Relaxed structures from a DFT study of Nb on Si's site at the Si core of the Frank partial of vacancy type in SiC (P63mc)

They can include metastable forms and reference structures, such as a clean host or a free molecule. Learned potentials proposed many of the starting structures, and made any amorphous part.

The defect in the perfect supercell (C384NbSi383, charge +1), relaxed in r2SCAN:
768
Lattice="15.992 -20.1532 0 15.992 20.1532 0 0 0 12.3107" pbc="T T T"
C 15.992 -18.181 0
Si 17.801 -17.614 0
C 17.777 -15.73 0
Si 15.992 -15.112 0
C 10.66 -13.227 0
C 15.992 -13.228 0
C 21.324 -13.227 0
Si 14.214 -12.593 0
Si 19.548 -12.593 0
C 8.885 -10.702 0
C 14.215 -10.701 0
C 19.546 -10.701 0
Si 10.661 -10.077 0
Si 15.992 -10.076 0
Si 21.323 -10.077 0
C 10.662 -8.189 0
C 15.992 -8.189 0
C 21.322 -8.189 0
Si 7.11 -7.56 0
Si 12.439 -7.558 0
Si 17.769 -7.557 0
Si 23.098 -7.559 0
C 7.111 -5.665 0
C 12.44 -5.664 0
C 17.769 -5.664 0
C 23.098 -5.664 0
Si 5.337 -5.044 0
Si 10.664 -5.04 0
Si 15.992 -5.039 0
Si 21.32 -5.04 0
Si 26.648 -5.043 0
C 5.336 -3.153 0
C 10.664 -3.151 0
C 15.992 -3.151 0
C 21.32 -3.151 0
C 26.649 -3.151 0
Si 3.564 -2.529 0
Si 8.89 -2.521 0
Si 14.216 -2.52 0
Si 19.543 -2.52 0
Si 24.868 -2.521 0
C 30.052 -0.673 0
C 3.562 -0.629 0
C 8.889 -0.625 0
C 14.216 -0.625 0
C 19.543 -0.625 0
C 24.867 -0.626 0
Si 5.349 -0.001 0
Si 10.667 -0.001 0
Si 15.992 -0.001 0
Si 21.318 -0.001 0
Si 26.636 0 0
C 5.336 1.888 0
C 10.664 1.887 0
C 15.992 1.888 0
C 21.32 1.888 0
C 26.649 1.887 0
Si 7.116 2.52 0
Si 12.441 2.519 0
Si 17.768 2.519 0
Si 23.095 2.519 0
Si 28.419 2.523 0
C 7.11 4.414 0
C 12.44 4.414 0
C 17.769 4.414 0
C 23.098 4.413 0
C 28.429 4.414 0
Si 5.336 5.04 0
Si 10.664 5.037 0
Si 15.992 5.037 0
Si 21.32 5.037 0
Si 26.648 5.04 0
C 10.662 6.926 0
C 15.992 6.926 0
C 21.322 6.926 0
Si 8.886 7.557 0
Si 14.215 7.556 0
Si 19.545 7.556 0
Si 24.875 7.558 0
C 8.884 9.451 0
C 14.215 9.452 0
C 19.546 9.452 0
Si 10.661 10.073 0
Si 15.992 10.073 0
Si 21.324 10.073 0
C 10.66 11.963 0
C 15.992 11.965 0
C 21.325 11.962 0
Si 12.435 12.59 0
Si 17.769 12.592 0
C 12.435 14.487 0
C 17.768 14.494 0
Si 15.992 15.112 0
C 15.991 17.04 0
Si 14.172 17.593 0
Nb 15.99 20.084 0.001
C 15.099 -15.73 1.545
Si 13.319 -15.108 1.54
Si 18.664 -15.108 1.542
C 13.325 -13.225 1.539
C 18.659 -13.225 1.54
Si 11.547 -12.593 1.539
Si 16.881 -12.593 1.539
C 11.55 -10.701 1.539
C 16.881 -10.701 1.538
C 22.211 -10.702 1.539
Si 7.996 -10.078 1.539
Si 13.326 -10.076 1.539
Si 18.658 -10.076 1.539
C 7.997 -8.19 1.539
C 13.327 -8.189 1.539
C 18.657 -8.189 1.539
C 23.987 -8.19 1.539
Si 9.775 -7.558 1.539
Si 15.104 -7.557 1.539
Si 20.434 -7.558 1.539
Si 25.763 -7.56 1.539
C 9.775 -5.664 1.539
C 15.104 -5.664 1.539
C 20.433 -5.664 1.539
C 25.763 -5.664 1.539
Si 8 -5.041 1.539
Si 13.328 -5.04 1.539
Si 18.656 -5.04 1.539
Si 23.984 -5.041 1.539
C 2.679 -3.162 1.542
C 8 -3.152 1.539
C 13.328 -3.151 1.539
C 18.656 -3.151 1.539
C 23.984 -3.152 1.539
C 29.308 -3.162 1.548
Si 6.227 -2.522 1.54
Si 11.553 -2.52 1.539
Si 16.88 -2.52 1.539
Si 22.206 -2.52 1.539
Si 27.526 -2.525 1.544
C 6.227 -0.626 1.54
C 11.553 -0.625 1.539
C 16.88 -0.625 1.539
C 22.206 -0.626 1.539
Si 8.006 -0.001 1.539
Si 13.329 -0.001 1.539
Si 18.655 -0.001 1.539
Si 23.979 -0.001 1.54
C 2.673 1.888 1.542
C 8 1.887 1.539
C 13.328 1.888 1.539
C 18.656 1.888 1.539
C 23.984 1.887 1.539
C 29.311 1.888 1.542
Si 4.457 2.524 1.541
Si 9.778 2.519 1.539
Si 15.105 2.519 1.539
Si 20.431 2.519 1.539
Si 25.757 2.52 1.54
C 4.446 4.415 1.54
C 9.775 4.413 1.539
C 15.104 4.414 1.539
C 20.433 4.414 1.539
C 25.763 4.414 1.539
Si 8 5.038 1.539
Si 13.328 5.037 1.539
Si 18.656 5.037 1.539
Si 23.984 5.038 1.539
C 7.997 6.926 1.539
C 13.327 6.926 1.539
C 18.657 6.926 1.539
C 23.987 6.926 1.539
Si 6.221 7.558 1.539
Si 11.551 7.556 1.539
Si 16.88 7.556 1.539
Si 22.21 7.557 1.539
C 11.55 9.452 1.539
C 16.881 9.452 1.539
C 22.212 9.451 1.539
Si 7.996 10.075 1.539
Si 13.327 10.073 1.539
Si 18.658 10.073 1.538
C 13.326 11.964 1.539
C 18.658 11.965 1.538
Si 15.103 12.592 1.538
Si 20.438 12.59 1.539
C 15.103 14.494 1.538
C 20.439 14.486 1.539
Si 13.319 15.1 1.543
Si 18.666 15.101 1.541
Si 15.087 -17.613 1.564
C 27.512 -0.627 1.551
Si 2.721 0.004 1.561
Si 29.268 0.005 1.572
Si 16.902 17.593 1.574
C 0.967 -0.673 1.669
C 15.992 -18.265 3.082
Si 17.774 -17.63 3.083
C 17.769 -15.739 3.077
Si 15.993 -15.108 3.083
C 10.66 -13.226 3.078
C 15.993 -13.225 3.078
C 21.324 -13.227 3.078
Si 14.214 -12.593 3.078
Si 19.548 -12.593 3.079
C 8.885 -10.701 3.078
C 14.215 -10.701 3.078
C 19.546 -10.701 3.078
Si 10.661 -10.077 3.078
Si 15.992 -10.076 3.078
Si 21.323 -10.077 3.078
C 10.662 -8.189 3.078
C 15.992 -8.189 3.077
C 21.322 -8.189 3.078
Si 7.11 -7.56 3.078
Si 12.439 -7.558 3.078
Si 17.769 -7.557 3.078
Si 23.098 -7.559 3.078
C 7.111 -5.665 3.078
C 12.44 -5.664 3.078
C 17.769 -5.664 3.077
C 23.098 -5.664 3.078
Si 5.336 -5.044 3.079
Si 10.664 -5.04 3.078
Si 15.992 -5.039 3.077
Si 21.32 -5.04 3.078
Si 26.648 -5.044 3.079
C 5.338 -3.154 3.079
C 10.664 -3.151 3.078
C 15.992 -3.151 3.077
C 21.32 -3.151 3.078
C 26.647 -3.154 3.081
Si 3.568 -2.525 3.084
Si 8.89 -2.521 3.078
Si 14.216 -2.52 3.077
Si 19.543 -2.52 3.078
Si 24.867 -2.522 3.08
C 3.581 -0.627 3.093
C 8.89 -0.625 3.078
C 14.216 -0.625 3.077
C 19.543 -0.625 3.078
C 24.864 -0.626 3.081
C 30.204 -0.629 3.08
Si 5.354 0.001 3.085
Si 10.667 -0.001 3.078
Si 15.992 -0.001 3.077
Si 21.317 -0.001 3.078
Si 26.631 0.001 3.088
Si 31.977 0.005 3.128
C 5.338 1.888 3.079
C 10.664 1.887 3.078
C 15.992 1.888 3.077
C 21.32 1.888 3.078
C 26.646 1.888 3.08
Si 7.116 2.521 3.079
Si 12.441 2.519 3.078
Si 17.768 2.519 3.077
Si 23.095 2.519 3.078
Si 28.418 2.525 3.084
C 7.111 4.414 3.078
C 12.44 4.413 3.078
C 17.769 4.414 3.077
C 23.098 4.414 3.078
C 28.427 4.415 3.079
Si 5.336 5.04 3.079
Si 10.664 5.037 3.078
Si 15.992 5.037 3.077
Si 21.32 5.037 3.078
Si 26.648 5.04 3.078
C 10.662 6.926 3.077
C 15.992 6.926 3.077
C 21.322 6.926 3.078
Si 8.886 7.557 3.078
Si 14.215 7.556 3.077
Si 19.545 7.556 3.077
Si 24.875 7.558 3.078
C 8.884 9.451 3.078
C 14.215 9.451 3.078
C 19.546 9.452 3.077
Si 10.661 10.073 3.078
Si 15.992 10.073 3.077
Si 21.323 10.074 3.078
C 10.66 11.963 3.078
C 15.992 11.964 3.077
C 21.324 11.963 3.078
Si 12.435 12.589 3.079
Si 17.77 12.59 3.079
C 12.434 14.485 3.08
C 17.77 14.487 3.079
Si 15.991 15.1 3.084
C 15.988 16.991 3.088
Si 14.21 17.624 3.082
Si 15.098 -17.627 4.623
C 15.102 -15.737 4.617
Si 13.323 -15.111 4.618
Si 18.661 -15.113 4.617
C 13.326 -13.226 4.617
C 18.658 -13.227 4.617
Si 11.548 -12.594 4.617
Si 16.882 -12.593 4.617
C 11.55 -10.701 4.616
C 16.881 -10.701 4.617
C 22.211 -10.702 4.616
Si 7.996 -10.078 4.617
Si 13.326 -10.076 4.616
Si 18.658 -10.076 4.617
C 7.997 -8.19 4.617
C 13.327 -8.189 4.616
C 18.657 -8.189 4.616
C 23.987 -8.19 4.616
Si 9.775 -7.559 4.617
Si 15.104 -7.557 4.616
Si 20.433 -7.558 4.616
Si 25.762 -7.561 4.617
C 9.775 -5.664 4.617
C 15.104 -5.664 4.616
C 20.433 -5.664 4.616
C 25.762 -5.665 4.617
Si 8 -5.041 4.617
Si 13.328 -5.039 4.616
Si 18.656 -5.039 4.616
Si 23.984 -5.042 4.617
C 2.668 -3.151 4.617
C 8.001 -3.152 4.617
C 13.329 -3.151 4.616
C 18.656 -3.151 4.616
C 23.983 -3.152 4.617
C 29.315 -3.154 4.618
Si 6.228 -2.522 4.618
Si 11.553 -2.52 4.616
Si 16.88 -2.52 4.616
Si 22.206 -2.52 4.617
Si 27.535 -2.523 4.618
C 0.893 -0.628 4.636
C 6.232 -0.626 4.62
C 11.553 -0.625 4.616
C 16.879 -0.625 4.616
C 22.205 -0.626 4.617
C 27.535 -0.626 4.618
Si 2.675 0 4.623
Si 8.008 -0.001 4.618
Si 13.33 -0.001 4.616
Si 18.655 -0.001 4.616
Si 23.977 -0.001 4.619
Si 29.307 0 4.624
C 2.668 1.886 4.617
C 8.001 1.887 4.617
C 13.328 1.888 4.616
C 18.656 1.888 4.616
C 23.983 1.888 4.617
C 29.316 1.888 4.617
Si 4.449 2.521 4.617
Si 9.778 2.519 4.617
Si 15.105 2.519 4.616
Si 20.431 2.519 4.616
Si 25.756 2.521 4.618
C 4.444 4.413 4.616
C 9.775 4.414 4.617
C 15.104 4.414 4.616
C 20.433 4.414 4.616
C 25.762 4.414 4.617
Si 8 5.038 4.617
Si 13.328 5.037 4.616
Si 18.656 5.037 4.616
Si 23.984 5.039 4.617
C 7.997 6.926 4.617
C 13.327 6.926 4.616
C 18.657 6.926 4.616
C 23.987 6.926 4.616
Si 6.221 7.558 4.617
Si 11.55 7.556 4.616
Si 16.88 7.556 4.616
Si 22.21 7.557 4.617
C 11.549 9.451 4.616
C 16.881 9.452 4.616
C 22.211 9.451 4.617
Si 7.996 10.075 4.616
Si 13.326 10.072 4.617
Si 18.658 10.073 4.617
C 13.325 11.962 4.617
C 18.658 11.963 4.617
Si 15.102 12.589 4.617
Si 20.436 12.592 4.617
C 15.1 14.485 4.618
C 20.436 14.489 4.617
Si 13.323 15.107 4.618
Si 18.66 15.109 4.617
Si 16.883 17.627 4.624
Si 15.988 -20.151 6.155
C 15.991 -18.264 6.155
Si 17.771 -17.632 6.155
C 17.769 -15.74 6.155
Si 15.993 -15.111 6.155
C 10.661 -13.227 6.155
C 15.992 -13.226 6.155
C 21.324 -13.227 6.155
Si 14.215 -12.593 6.155
Si 19.548 -12.595 6.155
C 8.885 -10.702 6.155
C 14.215 -10.701 6.155
C 19.546 -10.702 6.155
Si 10.661 -10.077 6.155
Si 15.992 -10.076 6.155
Si 21.323 -10.078 6.155
C 10.662 -8.189 6.155
C 15.992 -8.189 6.155
C 21.322 -8.19 6.155
Si 7.109 -7.559 6.155
Si 12.439 -7.558 6.155
Si 17.769 -7.557 6.155
Si 23.098 -7.559 6.155
C 7.11 -5.664 6.155
C 12.44 -5.664 6.155
C 17.769 -5.663 6.155
C 23.097 -5.665 6.155
Si 5.335 -5.042 6.155
Si 10.665 -5.04 6.155
Si 15.992 -5.039 6.155
Si 21.32 -5.04 6.155
Si 26.649 -5.043 6.155
C 5.335 -3.152 6.155
C 10.665 -3.152 6.155
C 15.992 -3.151 6.155
C 21.319 -3.152 6.155
C 26.649 -3.153 6.155
Si 3.561 -2.522 6.155
Si 8.892 -2.521 6.155
Si 14.216 -2.52 6.155
Si 19.543 -2.52 6.155
Si 24.87 -2.521 6.155
C 3.562 -0.626 6.155
C 8.893 -0.626 6.155
C 14.216 -0.625 6.155
C 19.542 -0.625 6.155
C 24.871 -0.626 6.155
C 30.205 -0.626 6.155
Si 5.342 -0.001 6.155
Si 10.669 -0.001 6.155
Si 15.992 -0.001 6.155
Si 21.316 -0.001 6.155
Si 26.643 -0.001 6.155
C 5.335 1.887 6.155
C 10.665 1.888 6.155
C 15.992 1.888 6.155
C 21.319 1.888 6.155
C 26.649 1.888 6.155
Si 7.114 2.52 6.155
Si 12.442 2.519 6.155
Si 17.768 2.519 6.155
Si 23.093 2.52 6.155
Si 28.422 2.522 6.155
C 7.109 4.413 6.155
C 12.44 4.414 6.155
C 17.769 4.414 6.155
C 23.097 4.414 6.155
C 28.428 4.414 6.155
Si 5.334 5.039 6.155
Si 10.664 5.037 6.155
Si 15.992 5.037 6.155
Si 21.32 5.038 6.155
Si 26.649 5.04 6.155
C 10.662 6.926 6.155
C 15.992 6.926 6.155
C 21.322 6.926 6.155
Si 8.886 7.557 6.155
Si 14.215 7.555 6.155
Si 19.545 7.556 6.155
Si 24.875 7.558 6.155
C 8.884 9.451 6.155
C 14.215 9.45 6.155
C 19.546 9.451 6.155
Si 10.661 10.073 6.155
Si 15.992 10.072 6.155
Si 21.323 10.074 6.155
C 10.66 11.963 6.155
C 15.992 11.962 6.155
C 21.324 11.964 6.155
Si 12.436 12.591 6.155
Si 17.769 12.591 6.155
C 12.435 14.487 6.155
C 17.769 14.489 6.155
Si 15.991 15.106 6.155
C 15.99 16.998 6.155
Si 14.212 17.629 6.155
Si 15.098 -17.627 7.687
C 15.102 -15.737 7.693
Si 13.323 -15.111 7.693
Si 18.66 -15.113 7.693
C 13.326 -13.226 7.694
C 18.658 -13.227 7.694
Si 11.548 -12.594 7.694
Si 16.882 -12.593 7.693
C 11.55 -10.701 7.694
C 16.881 -10.701 7.694
C 22.211 -10.702 7.694
Si 7.996 -10.078 7.694
Si 13.326 -10.076 7.694
Si 18.658 -10.076 7.694
C 7.997 -8.19 7.694
C 13.327 -8.189 7.694
C 18.657 -8.189 7.694
C 23.987 -8.19 7.694
Si 9.775 -7.559 7.694
Si 15.104 -7.557 7.694
Si 20.433 -7.558 7.694
Si 25.762 -7.561 7.694
C 9.775 -5.664 7.694
C 15.104 -5.664 7.694
C 20.433 -5.664 7.694
C 25.762 -5.665 7.693
Si 8 -5.041 7.694
Si 13.328 -5.039 7.694
Si 18.656 -5.039 7.694
Si 23.984 -5.042 7.693
C 2.668 -3.151 7.693
C 8.001 -3.152 7.694
C 13.329 -3.151 7.694
C 18.656 -3.151 7.694
C 23.983 -3.152 7.693
C 29.315 -3.154 7.693
Si 6.228 -2.522 7.692
Si 11.553 -2.52 7.694
Si 16.88 -2.52 7.694
Si 22.206 -2.52 7.693
Si 27.535 -2.523 7.693
C 0.893 -0.628 7.675
C 6.232 -0.626 7.69
C 11.553 -0.625 7.694
C 16.879 -0.625 7.694
C 22.205 -0.626 7.693
C 27.535 -0.626 7.693
Si 2.675 0 7.688
Si 8.008 -0.001 7.692
Si 13.33 -0.001 7.694
Si 18.655 -0.001 7.694
Si 23.977 -0.001 7.691
Si 29.307 0 7.687
C 2.668 1.886 7.693
C 8.001 1.887 7.693
C 13.328 1.888 7.694
C 18.656 1.888 7.694
C 23.983 1.888 7.693
C 29.315 1.888 7.693
Si 4.449 2.521 7.693
Si 9.778 2.519 7.694
Si 15.105 2.519 7.694
Si 20.431 2.519 7.694
Si 25.756 2.521 7.692
C 4.444 4.413 7.694
C 9.775 4.414 7.694
C 15.104 4.414 7.694
C 20.433 4.414 7.694
C 25.762 4.414 7.693
Si 8 5.038 7.693
Si 13.328 5.037 7.694
Si 18.656 5.037 7.694
Si 23.984 5.039 7.694
C 7.997 6.926 7.694
C 13.327 6.926 7.694
C 18.657 6.926 7.694
C 23.987 6.926 7.694
Si 6.221 7.558 7.694
Si 11.55 7.556 7.694
Si 16.88 7.556 7.694
Si 22.21 7.557 7.694
C 11.549 9.451 7.694
C 16.881 9.452 7.694
C 22.211 9.452 7.694
Si 7.996 10.075 7.694
Si 13.326 10.072 7.694
Si 18.658 10.073 7.694
C 13.325 11.962 7.693
C 18.658 11.963 7.694
Si 15.102 12.589 7.693
Si 20.436 12.592 7.694
C 15.1 14.485 7.692
C 20.436 14.489 7.694
Si 13.323 15.107 7.692
Si 18.66 15.109 7.693
Si 16.883 17.628 7.687
C 15.992 -18.265 9.228
Si 17.774 -17.63 9.228
C 17.769 -15.739 9.233
Si 15.993 -15.108 9.228
C 10.66 -13.226 9.233
C 15.993 -13.225 9.232
C 21.324 -13.227 9.232
Si 14.214 -12.593 9.232
Si 19.548 -12.593 9.232
C 8.885 -10.701 9.233
C 14.215 -10.701 9.233
C 19.546 -10.701 9.232
Si 10.661 -10.077 9.233
Si 15.992 -10.076 9.233
Si 21.323 -10.077 9.233
C 10.662 -8.189 9.233
C 15.992 -8.189 9.233
C 21.322 -8.189 9.233
Si 7.11 -7.56 9.233
Si 12.439 -7.558 9.233
Si 17.769 -7.557 9.233
Si 23.098 -7.559 9.233
C 7.111 -5.665 9.233
C 12.44 -5.664 9.233
C 17.769 -5.664 9.233
C 23.098 -5.664 9.233
Si 5.336 -5.044 9.232
Si 10.664 -5.04 9.233
Si 15.992 -5.039 9.233
Si 21.32 -5.04 9.233
Si 26.648 -5.044 9.231
C 5.338 -3.153 9.232
C 10.664 -3.151 9.233
C 15.992 -3.151 9.233
C 21.32 -3.151 9.233
C 26.647 -3.154 9.23
Si 3.568 -2.525 9.227
Si 8.89 -2.521 9.233
Si 14.216 -2.52 9.233
Si 19.543 -2.52 9.233
Si 24.867 -2.522 9.231
C 3.581 -0.627 9.218
C 8.89 -0.625 9.233
C 14.216 -0.625 9.233
C 19.543 -0.625 9.233
C 24.864 -0.626 9.229
C 30.204 -0.629 9.231
Si 5.354 0.001 9.226
Si 10.667 -0.001 9.233
Si 15.992 -0.001 9.233
Si 21.317 -0.001 9.232
Si 26.631 0.001 9.222
Si 31.977 0.005 9.183
C 5.338 1.888 9.231
C 10.664 1.888 9.233
C 15.992 1.888 9.233
C 21.32 1.888 9.233
C 26.646 1.888 9.23
Si 7.116 2.521 9.232
Si 12.441 2.519 9.233
Si 17.768 2.519 9.233
Si 23.095 2.519 9.232
Si 28.418 2.525 9.226
C 7.111 4.414 9.232
C 12.44 4.413 9.233
C 17.769 4.414 9.233
C 23.098 4.414 9.233
C 28.427 4.415 9.232
Si 5.336 5.04 9.231
Si 10.664 5.037 9.233
Si 15.992 5.037 9.233
Si 21.32 5.037 9.233
Si 26.648 5.04 9.232
C 10.662 6.926 9.233
C 15.992 6.926 9.233
C 21.322 6.926 9.233
Si 8.886 7.557 9.233
Si 14.215 7.556 9.233
Si 19.545 7.556 9.233
Si 24.875 7.558 9.233
C 8.884 9.451 9.233
C 14.215 9.451 9.233
C 19.546 9.452 9.233
Si 10.661 10.073 9.233
Si 15.992 10.073 9.233
Si 21.323 10.074 9.233
C 10.66 11.963 9.233
C 15.992 11.964 9.233
C 21.324 11.963 9.232
Si 12.435 12.589 9.231
Si 17.77 12.59 9.232
C 12.434 14.485 9.23
C 17.77 14.487 9.232
Si 15.991 15.1 9.227
C 15.988 16.991 9.223
Si 14.21 17.624 9.228
C 0.967 -0.672 10.643
Si 15.087 -17.613 10.747
Si 29.268 0.005 10.739
Si 16.902 17.593 10.738
C 15.099 -15.729 10.766
Si 13.319 -15.108 10.77
Si 18.664 -15.109 10.768
C 13.325 -13.225 10.771
C 18.659 -13.225 10.771
Si 11.547 -12.593 10.771
Si 16.881 -12.593 10.771
C 11.55 -10.701 10.772
C 16.881 -10.701 10.772
C 22.211 -10.702 10.772
Si 7.996 -10.078 10.772
Si 13.326 -10.076 10.772
Si 18.658 -10.076 10.771
C 7.997 -8.19 10.772
C 13.327 -8.189 10.772
C 18.657 -8.189 10.772
C 23.987 -8.19 10.772
Si 9.775 -7.558 10.772
Si 15.104 -7.557 10.772
Si 20.434 -7.558 10.772
Si 25.763 -7.56 10.771
C 9.775 -5.664 10.772
C 15.104 -5.664 10.772
C 20.433 -5.664 10.772
C 25.763 -5.664 10.771
Si 8 -5.041 10.771
Si 13.328 -5.04 10.772
Si 18.656 -5.04 10.772
Si 23.984 -5.041 10.771
C 2.679 -3.161 10.769
C 8 -3.152 10.772
C 13.328 -3.151 10.772
C 18.656 -3.151 10.772
C 23.984 -3.152 10.771
C 29.308 -3.162 10.763
Si 6.227 -2.522 10.771
Si 11.553 -2.52 10.772
Si 16.88 -2.52 10.772
Si 22.206 -2.52 10.771
Si 27.526 -2.525 10.767
C 6.227 -0.626 10.771
C 11.553 -0.625 10.772
C 16.88 -0.625 10.772
C 22.206 -0.626 10.771
C 27.512 -0.627 10.759
Si 2.721 0.005 10.751
Si 8.006 -0.001 10.771
Si 13.329 -0.001 10.772
Si 18.655 -0.001 10.772
Si 23.979 -0.001 10.77
C 2.673 1.888 10.769
C 8 1.887 10.771
C 13.328 1.888 10.772
C 18.656 1.888 10.772
C 23.984 1.887 10.771
C 29.311 1.888 10.769
Si 4.457 2.524 10.769
Si 9.778 2.519 10.772
Si 15.105 2.519 10.772
Si 20.431 2.519 10.772
Si 25.757 2.52 10.771
C 4.446 4.415 10.771
C 9.775 4.413 10.772
C 15.104 4.414 10.772
C 20.433 4.414 10.772
C 25.763 4.414 10.771
Si 8 5.038 10.771
Si 13.328 5.037 10.772
Si 18.656 5.037 10.772
Si 23.984 5.038 10.772
C 7.997 6.926 10.772
C 13.327 6.926 10.772
C 18.657 6.926 10.772
C 23.987 6.926 10.772
Si 6.221 7.558 10.771
Si 11.551 7.556 10.772
Si 16.88 7.556 10.772
Si 22.21 7.557 10.772
C 11.55 9.452 10.772
C 16.881 9.452 10.772
C 22.212 9.451 10.771
Si 7.996 10.075 10.772
Si 13.327 10.073 10.771
Si 18.658 10.073 10.772
C 13.326 11.964 10.771
C 18.658 11.965 10.772
Si 15.103 12.592 10.773
Si 20.438 12.59 10.772
C 15.103 14.494 10.773
C 20.439 14.486 10.772
Si 13.319 15.1 10.768
Si 18.666 15.101 10.769
